1. BaSrHf2O6 [Fm-3m], -3.6% biaxial strain in the (001) plane, other dimensions held: HSE06@PBE computed direct band gap 5.467 eV
2. Zn4Hg4S7Se [P3m1]: PET-OMat-S (machine-learned potential) (remark: without LO-TO splitting) maximum zone-center phonon frequency (no LO-TO splitting) 314 cm^-1